Computed values

Cu5MgO8 (P2_1/c, no. 14)
functional: r2SCAN meta-GGA
magnetization M: 0.00 μ_B/atom

Fr2CsSb (Fm-3m)
functional: r²SCAN+rVV10
magnetization M: 0.00 μ_B/atom

NaAgFe2S4 (P2_1, no. 4)
functional: r2SCAN meta-GGA
magnetization M: 0.00 μ_B/atom

Ta12CrGa5C6 (P-62m)
functional: GGA-PBEsol
remark: the magnetic order is undecided
magnetization M: 0.03 μ_B/atom

Co6Ir (P-3m1, no. 164)
functional: r2SCAN meta-GGA
magnetization M: 1.70 μ_B/atom

NaRuO(PO4) (C2/c, no. 15)
functional: r2SCAN meta-GGA
magnetization M: 0.00 μ_B/atom

YBi2SbTe6 (P2_1/c, no. 14)
functional: r²SCAN+rVV10
magnetization M: 0.00 μ_B/atom

Tl8PbSnTe6 (I4/m, no. 87)
functional: r²SCAN+rVV10
magnetization M: 0.00 μ_B/atom

Cu2ScGaS4 (I-4, no. 82)
functional: r2SCAN meta-GGA
magnetization M: 0.00 μ_B/atom

Ru2VO5 (Cc, no. 9)
functional: r²SCAN+U
magnetization M: 0.12 μ_B/atom

Ag2MnV3S8 (R3m, no. 160)
functional: r²SCAN+rVV10
magnetization M: 0.57 μ_B/atom

RbLiCoMnSe3 (C2/m)
functional: r2SCAN meta-GGA
magnetization M: 0.00 μ_B/atom

MnFeF5 (P2_1/c, no. 14)
functional: r²SCAN+U
magnetization M: 0.00 μ_B/atom

MgCN2 (R-3m, no. 166)
functional: r2SCAN meta-GGA
magnetization M: 0.00 μ_B/atom

ZrNbN2 (R-3m, no. 166)
functional: r2SCAN meta-GGA
magnetization M: 0.00 μ_B/atom

Gd2TaO5 (P6_3/mmc, no. 194)
functional: r2SCAN meta-GGA
remark: the magnetic order is undecided
magnetization M: 0.00 μ_B/atom

KAl3Si (I4mm)
functional: r2SCAN meta-GGA
magnetization M: 0.00 μ_B/atom

Sc4Zr5S9 (P-6m2)
functional: r²SCAN+rVV10
magnetization M: 0.00 μ_B/atom

Zr5B4 (P-6m2, no. 187)
functional: r2SCAN meta-GGA
magnetization M: 0.00 μ_B/atom

CaBiO(PO4) (P-1, no. 2)
functional: r²SCAN+rVV10
magnetization M: 0.00 μ_B/atom

TaOsC (P4/nmm, no. 129)
functional: r2SCAN meta-GGA
magnetization M: 0.00 μ_B/atom

Zn2ZrGeN4 (P21/c)
functional: r2SCAN meta-GGA
magnetization M: 0.00 μ_B/atom

Ni2GaAlS5 (P4/nmm)
functional: r²SCAN+rVV10
magnetization M: 0.00 μ_B/atom

Ti2SiS5 (P1, no. 1)
functional: r²SCAN+rVV10
magnetization M: 0.01 μ_B/atom

TbCoIn2 (Pmma, no. 51)
functional: r2SCAN meta-GGA
remark: 4f moments left out; the magnetic order is undecided
magnetization M: 0.00 μ_B/atom

CoGaB (Immm, no. 71)
functional: r2SCAN meta-GGA
remark: the magnetic order is undecided
magnetization M: 0.00 μ_B/atom

B2TeS2 (Cmcm, no. 63)
functional: r²SCAN+rVV10
magnetization M: 0.00 μ_B/atom

NiIn3O6 (P2_1/c, no. 14)
functional: r²SCAN+U
magnetization M: 0.00 μ_B/atom

CaMg(PO4)F (C2/c)
functional: r2SCAN meta-GGA
magnetization M: 0.00 μ_B/atom

Zn2MoSiN4 (Cm)
functional: r2SCAN meta-GGA
magnetization M: 0.00 μ_B/atom

Mg4MnV3(PO4)4(OH)F3 (P1, no. 1)
functional: r²SCAN+U
remark: the magnetic order is undecided
magnetization M: 0.06 μ_B/atom

Ir2VO7 (P4/nmm)
functional: r²SCAN+rVV10
magnetization M: 0.00 μ_B/atom